Computed values

## triclinic C10H12Br10S8 [P-1], (010) face, top layer 2 H, then S, from the bulk band edges
r2SCAN+rVV10 results
electron affinity (EA): 4.3 eV

## KCN [Pmmn], (010) surface, ending in KCN over KCN, from the bulk band edges
DFT (r2SCAN) results
electron affinity (EA): 0.9 eV

## GaAs, C_i
DD-RSH-CAM results
zero-phonon energy for electron capture at a centre of charge +1: 0.94 eV
relaxation energy for electron capture in charge state +1: 1.17 eV
mean phonon energy ħω for electron capture at q = +1: 10 meV
lower limit of the Huang-Rhys parameter for electron capture at q = +1: 121.6
classical energy barrier to non-radiative electron capture by the defect in charge state +1: 0.01 eV

## trigonal Sr2Zn2O2SeS [P3m1], N_S, under the most favorable growth conditions for the defect
r2SCAN with HSE06 band edges results
remark: further charges may be stable
formation energy (charge 0, Fermi level at VBM): 2.50 eV
formation energy (charge -1, Fermi level at VBM): 3.52 eV